Computed values

According to DFT (r2SCAN), LaYCo10 in Pmmm has a partial DOS of La 5d states at E_F per eV and La atom of 0.35, a partial DOS of La 4f states at E_F per eV and La atom of 0.054, a partial DOS of Y 4d states at E_F per eV and Y atom of 0.45 and a partial DOS of Co 3d states at E_F per eV and Co atom of 0.62. According to DFT (r2SCAN), Ca3Ag2In in Cmmm has a partial DOS of Ca 3d states at E_F per eV and Ca atom of 0.44, a partial DOS of Ag 4d states at E_F per eV and Ag atom of 0.026, a partial DOS of In 5s states at E_F per eV and In atom of 0.036 and a partial DOS of In 5p states at E_F per eV and In atom of 0.65. According to DFT (r2SCAN), La2Y2Mg in C2/m has a partial DOS of La 5d states at E_F per eV and La atom of 1.06, a partial DOS of La 4f states at E_F per eV and La atom of 0.13 and a partial DOS of Y 4d states at E_F per eV and Y atom of 0.98. According to DFT (r2SCAN), TiPdAuAl in F-43m has a partial DOS of Ti 3d states at E_F per eV and Ti atom of 1.32, a partial DOS of Pd 4d states at E_F per eV and Pd atom of 0.25, a partial DOS of Au 5d states at E_F per eV and Au atom of 0.15 and a partial DOS of Al 3p states at E_F per eV and Al atom of 0.31. According to DFT (r2SCAN), MgIn2Ga2 in P4/mbm has a partial DOS of In 5s states at E_F per eV and In atom of 0.15, a partial DOS of In 5p states at E_F per eV and In atom of 0.34, a partial DOS of Ga 4s states at E_F per eV and Ga atom of 0.090 and a partial DOS of Ga 4p states at E_F per eV and Ga atom of 0.38. At the DFT (r2SCAN) level, Ti5Ta5Mo2 in C2/m shows a partial DOS of Ti 3d states at E_F per eV and Ti atom of 1.29, a partial DOS of Ta 5d states at E_F per eV and Ta atom of 0.82 and a partial DOS of Mo 4d states at E_F per eV and Mo atom of 0.66. According to DFT (r2SCAN), La2Fe2Ge2N in C2/m has a partial DOS of La 5d states at E_F per eV and La atom of 0.49, a partial DOS of La 4f states at E_F per eV and La atom of 0.054, a partial DOS of Fe 3d states at E_F per eV and Fe atom of 0.48, a partial DOS of Ge 4s states at E_F per eV and Ge atom of 0.011, a partial DOS of Ge 4p states at E_F per eV and Ge atom of 0.17 and a partial DOS of N 2p states at E_F per eV and N atom of 0.058. According to DFT (r2SCAN), SrCu2Ge in P63/mmc has a partial DOS of Sr 4d states at E_F per eV and Sr atom of 0.50, a partial DOS of Cu 3d states at E_F per eV and Cu atom of 0.076, a partial DOS of Ge 4s states at E_F per eV and Ge atom of 0.031 and a partial DOS of Ge 4p states at E_F per eV and Ge atom of 0.29.